First-principles data

F₆LiPd (#148) by r²SCAN → mean atomic volume 12 Å³/atom
C₁₃H₁₀ClNO (#2) by r2SCAN+rVV10 → hole effective mass at 33° from the normal to the bc plane 5.6 m_0, hole effective mass at 12° from [101̄] 7.5 m_0, m_h* (2° from b*) 30 m_0
Rb3KZn2Pb2 (Pm) by r²SCAN → E_g (r2SCAN, no SOC) 0.50 eV
Ce₂Mg₁₇Ru₄ (#121) by r²SCAN → mean Ce Bader volume 22.5 Å³, mean Mg Bader volume 11.3 Å³, mean Ru Bader volume 61.9 Å³